Simulation summary

In5N2As2Sb (space group R3m), (11-20) face, 4.0 Å thick film; HSE06; calculated direct gap E_g,dir: 2.048 eV
tetragonal trilead tetraoxide, Tl replacing Pb (Tl_Pb) (3-fold site), site fraction 1/12; r2SCAN; net spin magnetisation per cell: 1 μ_B; maximum local spin moment: 0.137 μ_B
Ir2NbYSb2 (space group Pmn21); PET-MAD-S 1.6+D3(BJ) (machine-learned potential); G_VRH: 57.41 GPa; isotropic Young's modulus in the Voigt–Reuss–Hill (VRH) scheme: 150.1 GPa; ν_H: 0.307; polycrystalline longitudinal sound velocity: 4.432 km s⁻¹; speed of sound (shear waves, polycrystal): 2.339 km s⁻¹; θ_D^el: 280.6 K
strontium trisulfide (SrS3) (space group Aea2), (100) face, 6.7 Å thick film; HISS; calculated direct gap E_g,dir: 2.747 eV
InSn2 (space group I4/mmm), (001) surface, 22.1 Å film; WC; DOS near E_F (about ±0.2 eV): 0.526 states/eV per atom
Ni2LaGeN (space group Cmcm), (100) face, 7.3 Å thick film; PET-OMat-S (machine-learned potential); E_surf: 1.34 J m⁻²
GaInSSe (space group Pmn21), (100) face, 7.7 Å thick film; PBEsol; mean nearest-neighbour distance: 2.410 angstrom; geometric slab thickness excluding atomic radii: 6.460 angstrom; shortest nearest-neighbor distance: 2.288 angstrom
Ni7W6 (space group R-3m), (10-11) face, 8.0 Å thick film; r2SCAN; mean nearest-neighbour distance: 2.439 angstrom; geometric slab thickness excluding atomic radii: 7.435 angstrom; shortest nearest-neighbor distance: 2.309 angstrom
RbSb (space group P21/c), Bi substituting for Sb (8-fold site), 1 in 16; RS-DDH; calculated largest energy gap near the Fermi level: 1.373 eV; calculated occupied-unoccupied gap: 1.373 eV [measured: undoped RbSb (phase not stated): band gap 0.88 eV]
Al3CaGe (space group P1); r2SCAN-L; ΔH_f: -0.26 eV/atom
La2Cu2O5 (space group Pbam), (010) surface, 10.4 Å film; PBEsol; E_surf: 0.65 J m⁻²
Zr2Zn3Al3 (space group Pmmm), Sc substituting for Zr, 1 in 8; r2SCAN; a-axis lattice constant: 4.051 angstrom; lattice parameter b: 4.076 angstrom; c lattice constant: 8.053 angstrom; mean dopant–neighbour distance over the 12 closest atoms: 2.861 angstrom; ΔV/V (per-atom volumes): 0.022 %
Ti4C2PSe (space group P-6m2), (11-20) face, 4.8 Å thick film; r2SCAN; DOS near E_F (about ±0.2 eV): 0.588 states/eV per atom
YRuGa (space group P-6m2), neutral Ga-on-Y antisite, 36-atom cell; r2SCAN+SOC; DOS near E_F (about ±0.4 eV): 0.596 states/eV per atom
AgPd5Y2 (space group I4/mmm); MS-PBEl; DOS near E_F (about ±0.4 eV): 0.194 states/eV per atom
AlInBSb3 (space group Imm2), neutral antisite Sb on the Al sublattice (Sb_Al), supercell size: 30 atoms; r2SCAN; average outward displacement of the defect's nearest neighbors: 0.234 angstrom; largest displacement magnitude among host-lattice atoms: 0.260 angstrom